Computed values

vdW-DF2 run on Ca3LaSn12 [P4/mmm] finished: density of states within about 0.4 eV of the Fermi level = 0.463 states/eV per atom
PBEsol run on tetragonal Ga₂MoTi₃ [P4/mmm, No. 123], In_Ga, 1 in 8 finished: density of states within about 0.4 eV of the Fermi level = 0.721 states/eV per atom
r²SCAN run on tetragonal AlAg₈ [I4/mmm, No. 139] finished: density of states within about 0.4 eV of the Fermi level = 0.268 states/eV per atom
BEEF-vdW run on rhombohedral V₂NbC₂ [R3̄m, No. 166], neutral v_C, 35-atom cell finished: density of states within about 0.4 eV of the Fermi level = 0.544 states/eV per atom
r²SCAN run on Zr2Pd3NiAl2 [P3m1], neutral Al vacancy (next to 3 Ni and 3 Pd), 32-atom cell finished: density of states within about 0.4 eV of the Fermi level = 0.562 states/eV per atom
r2SCAN+D3(BJ)-ATM run on cubic perovskite NbBaO₃, Li_Nb, 1 in 8 (remark: doubtful) finished: density of states within about 0.4 eV of the Fermi level = 0.211 states/eV per atom
AM05 run on rhombohedral Pd₅Pt₃ [R3̄m, No. 166], Au_Pd (site 3 of 3), 1 in 20 finished: density of states within about 0.4 eV of the Fermi level = 1.640 states/eV per atom
PBEsol run on tetragonal Ni₂RuMgC [P4/mmm, No. 123], Fe_Ru, 1 in 6 (remark: doubtful: the average over energy may be far from the value at the Fermi level itself, and can even change the other way) finished: density of states within about 0.4 eV of the Fermi level = 0.537 states/eV per atom
HSE06 run on tetragonal Ta₂Si (ditantalum silicide) [I4/mcm, No. 140], Mg_Si, 25% Mg finished: density of states within about 0.4 eV of the Fermi level = 0.455 states/eV per atom
LDA run on L12 PtFe₃ [Pm3̄m, No. 221], Ti_Pt, 1 in 8 (remark: doubtful) finished: density of states within about 0.4 eV of the Fermi level = 1.341 states/eV per atom, spin polarisation near the Fermi level = -33.44 %, net spin moment of the cell = 61.43 μB, largest spin moment on one atom = 2.480 μB
MS-PBEl run on orthorhombic Rh₃MgB [Amm2, No. 38], neutral V_Mg, 30-atom cell finished: density of states within about 0.4 eV of the Fermi level = 0.669 states/eV per atom
HISS run on monoclinic AlAg₂Te₃ [Cc, No. 9], neutral V_Al, 36-atom cell finished: density of states within about 0.4 eV of the Fermi level = 0.427 states/eV per atom